First-principles data

Task: estimate the r²SCAN result for Ba2PdNbO6 (Fm-3m).
Answer: Ba 5d PDOS at E_F (states/eV/Ba atom) 0.002, Pd 4d PDOS at E_F (states/eV/Pd atom) 0.54, Nb 4d PDOS at E_F (states/eV/Nb atom) 0.059 and O 2p PDOS at E_F (states/eV/O atom) 0.094

Q: What does r²SCAN+rVV10 give for Sr₂RbSbCl₈ (P2/m, No. 10)?
A: The calculated direct band gap with SOC is 3.15 eV.

Task: estimate the r²SCAN result for NiYGe₂ (Cmcm, No. 63).
Answer: mean imaginary dielectric constant ε₂ due to interband transitions at wavelengths of 800 to 2500 nm 27

Task: estimate the r²SCAN result for Pd₈Mg (I4/mmm, No. 139).
Answer: bulk modulus 168 GPa